Computed values

PBEsol gives Cd1 Co1 Mn1 Si1 (P4mm) a DOS within ~0.2 eV of E<sub>F</sub> of 0.386 states/eV per atom, a mean Fermi velocity ⟨v<sub>F</sub>⟩ of 4.241 10⁵ m/s, a DOS spin polarization near E<sub>F</sub> of 1.98 %, a largest single-site spin moment (m<sub>max</sub>) of 2.351 μ_B, an isotropic shear modulus μ (Hill approximation) of 78.83 GPa and a polycrystalline Young's modulus (Hill) of 202.1 GPa. MACE-MPA-0+D3(BJ) (machine-learned potential) predicts that Hg2 O4 Te1 (P2/c) has a ΔH<sub>f</sub> of -0.71 eV per atom. HSE06+D3(BJ) predicts that Al<sub>Sn</sub> (site 2 of 3) in Pt1 S5 Se3 Sn3 (P3m1) (1 out of 9) has a computed largest energy gap near the Fermi level of 1.045 eV and a computed ε(lowest unoccupied) − ε(highest occupied) of 0.000 eV. r2SCAN gives a neutral C interstitial in Mg3Y3IrAgCu (P3) (27-atom cell) a DOS within ~0.4 eV of E<sub>F</sub> of 0.644 states/eV per atom.